Calculations on a Si atom (bonded to 4 Si at 2.32 to 2.39 Å; 2.5 Å from the defect's centre; 1.4 Å into the Si from the interface) at an O vacancy with added H (charge 0; spin moment 1 μB; 1.1 Å into the Si from the interface) in a stack of atomistic model 2 of SiO2 on the (001) surface of silicon with HSE06 ΔSCF (remark: atoms' shifts narrowly missed their lab check; one small model of the interface; the mean of any spin-split line; the passivant doesn't stay bonded at the defect; the frozen core made Si's shifts 12% too large in test molecules) yield a Si 2p binding energy shift with respect to the same atom without the defect of -0.83 eV.